Calculated properties

| crystal | system | functional | remark | Ta 4f7/2 core-level binding energy relative to E_F (calibrated against one experimental peak) [eV] |
|---|---|---|---|---|
| clean cubic TaN(100) in a distorted geometry | surface Ta atom (bonded to 3 N, and to N of the adsorbate; level with the adsorbate-free surface's top heavy atom) beside reacted NF3 (split into N (on Ta) and 3 × F (on Ta)), coverage 0.65 per nm² | r²SCAN ΔSCF on r²SCAN+rVV10 geometries | its lab check passed, but had no case like this; the thin slab distorts; the surface is metastable, as it has a lower form; the slab is probably too thin, so it may be 0.4 eV off; its calibration, in a metal, may not carry over; other products may be lower | 23.72 |